DFT results

compound	space group	case	theory	remark	result
cubic niobium mononitride	-	-	DFT-LDA	-	mean Fermi speed 8.722 10⁵ m/s
BiFSn	P3m1, No. 156	-	DFT-LDA	doubtful	mean Fermi speed 6.592 10⁵ m/s
AgAl2Ni	R3m, No. 160	-	DFT (PBE)	-	mean Fermi speed 5.667 10⁵ m/s; free-carrier plasma energy averaged over all directions 6.074 eV; ħω_p,ab 5.972 eV; c-axis Drude plasma frequency 6.272 eV; product of resistivity and electron mean free path, averaged over directions 9.614 10⁻¹⁶ Ω m²; ρλ perpendicular to the c-axis 8.990 10⁻¹⁶ Ω m²
HfPSbW	Imm2, No. 44	-2.4% biaxial strain in the (001) plane	DFT (PBEsol)	doubtful	mean Fermi speed 4.498 10⁵ m/s
CoAgCu	Imm2	at 6 GPa	DFT (r2SCAN)	-	mean Fermi speed 4.127 10⁵ m/s; spin polarisation in the vicinity of the Fermi level -55.03 %; largest atomic spin magnetic moment 1.795 μB
MoN2W	P3m1, No. 156	-1.5% biaxial strain in the (10-10) plane	DFT (r2SCAN)	doubtful: the k-mesh, or the interpolation on it, may be too coarse	mean Fermi speed 3.510 10⁵ m/s
L11 CuNi	-	-	DFT (PBE)	-	mean Fermi speed 3.568 10⁵ m/s
MgSe2Zn	P4/mmm, No. 123	-	DFT-LDA	-	mean Fermi speed 3.428 10⁵ m/s
D022 VAl3	I4/mmm	-	DFT (PBEsol)	-	mean Fermi speed 2.132 10⁵ m/s
CoMn2Ni	Pmmm, No. 47	-	DFT (PBEsol)	not the ground state; doubtful	mean Fermi speed 2.349 10⁵ m/s
AgP2Ta	R-3m, No. 166	-	DFT (PBEsol)	-	mean Fermi speed 3.972 10⁵ m/s
LaPbSn2	P4/mmm, No. 123	-	LAK	doubtful	mean Fermi speed 6.138 10⁵ m/s
AlGaHf2	Cmmm, No. 65	+1% biaxial strain in the (010) plane	DFT-LDA	doubtful	mean Fermi speed 4.448 10⁵ m/s
Au2In	I4/mmm, No. 139	-	DFT (r2SCAN)	doubtful	mean Fermi speed 12.01 10⁵ m/s
CuAlNCl	R3m	-	PBE+D3(BJ)	doubtful	mean Fermi speed 2.359 10⁵ m/s
4H hexagonal elemental silver	-	+1.5% shear strain between [0001] and [11-20]	SCC-DFTB (tight binding)	-	mean Fermi speed 11.23 10⁵ m/s; E(ε) − E(0) 0.123 meV atom⁻¹; shear stress τ 0.136 GPa
SeTeZr	P3m1, No. 156	on the lattice of PtSeTe	LDA (VWN)	-	mean Fermi speed 4.124 10⁵ m/s
CoGePdSi	Pmm2, No. 25	-	WC	-	mean Fermi speed 3.506 10⁵ m/s
Co2GaSn	P4/mmm, No. 123	at 3 GPa	DFT-LDA	-	mean Fermi speed 4.354 10⁵ m/s; largest atomic spin magnetic moment 0.722 μB
NbP	P-6m2	-	DFT (PBE)	-	mean Fermi speed 3.202 10⁵ m/s
AuAlO2	P4/mmm	-	DFT-LDA	-	mean Fermi speed 2.176 10⁵ m/s
HfN (hafnium mononitride)	P63/mmc, No. 194	+1% biaxial strain in the (0001) plane, other dimensions held	DFT (PBEsol)	doubtful	mean Fermi speed 4.808 10⁵ m/s
NiAl3 (nickel trialuminide)	R-3m, No. 166	+1.5% biaxial strain in the (0001) plane	DFT (PBE)	doubtful	mean Fermi speed 6.193 10⁵ m/s
α-NiS	P63/mmc	+2.4% biaxial strain in the (11-20) plane	DFT-LDA	doubtful	mean Fermi speed 3.497 10⁵ m/s
Heusler Co2FeGe	Fm-3m, No. 225	-	DFT (PBE)	-	mean Fermi speed 2.843 10⁵ m/s; largest atomic spin magnetic moment 2.846 μB
LaVZn2	P4/mmm, No. 123	on the lattice of LaMnZn2	DFT (r2SCAN)	-	mean Fermi speed 3.020 10⁵ m/s; spin polarisation in the vicinity of the Fermi level 15.89 %; largest atomic spin magnetic moment 2.212 μB
AsNa	P4/mmm, No. 123	-	DFT (PBEsol)	doubtful	mean Fermi speed 10.15 10⁵ m/s
L12 In3Sc	-	on the lattice of YIn3	rSCAN	doubtful	mean Fermi speed 6.110 10⁵ m/s
Al3Cu	R-3m, No. 166	+1% biaxial strain in the (11-20) plane	DFT (PBEsol)	doubtful	mean Fermi speed 10.25 10⁵ m/s
NaTiNCl	R3m	-	revPBE	-	mean Fermi speed 1.609 10⁵ m/s; largest atomic spin magnetic moment 0.916 μB
hcp Re	P63/mmc	-	rev-vdW-DF2	doubtful	mean Fermi speed 5.105 10⁵ m/s
fcc copper	-	-	PBE+D3(BJ)	doubtful	mean Fermi speed 11.00 10⁵ m/s